rSCAN run on Al4NPAs2 (I-42m) (remark: doubtful) finished: hole effective mass (harmonic mean over directions) = 0.376 mₑ
DFT-r2SCAN run on Sn3GeRuP4 (P1) finished: hole effective mass (harmonic mean over directions) = 1.240 mₑ, Ge4RuP4–Sn4RuP4 mixing energy (P1 endmembers as reference) = 27.18 meV per atom
mTASK run on BaSrCa2Zn2N4 (Amm2) finished: hole effective mass (harmonic mean over directions) = 0.714 mₑ
DFT-r2SCAN run on Cs2SnCl2At2 (I4/mmm) finished: hole effective mass (harmonic mean over directions) = 0.330 mₑ